Calculated properties

bare alpha-Al₂O₃ (0001), surface Al atom (bonded to 3 O, and to O of the adsorbate; 0.3 Å above the adsorbate-free surface's top heavy atom) beside intact adsorbed WOCl4, adsorbate coverage of 0.73 per nm² | PBEsol ΔSCF on r2SCAN+rVV10 geometries (remark: its lab check passed, but had no case like this; partly dissociated, with a bond stretched by over 18%; at best metastable, as a reacted form is lower; a bond of the surface opens) | binding energy offset of the aluminum 2p3/2 photoemission peak from the substrate's own peak: 0.16 eV